DFT results

WB2 (R-3m) by PET-OMat-S (machine-learned potential) => formation enthalpy -0.32 eV per atom
HI₂Sc (No. 160) by HSE06+BSE => binding energy of the first direct exciton 0.326 eV, optical gap (lowest bright exciton) 2.725 eV, n at 589 nm including e–h interaction 3.060
KCO₂H (No. 63), (100) biaxial strain, ε = +2% by mBJ => strong-absorption onset (α = 10 μm⁻¹) 7.373 eV, reflectance at 589 nm 2.780 %, n(589 nm) 1.400, absorption index k at 589 nm 0.000, n(193 nm) 1.555, absorption index k at 193 nm 0.000
Au₅Ni₄ (No. 139) by LDA => net magnetization 0.06 μ_B/atom